{"compound": "KCl₅", "space_group": "Cm", "method": "r2SCAN+rVV10", "ΔE_hull [meV atom⁻¹]": 36, "cohesive energy [eV atom⁻¹]": 2.13, "crystallographic density Dx [g/cc]": 2.05}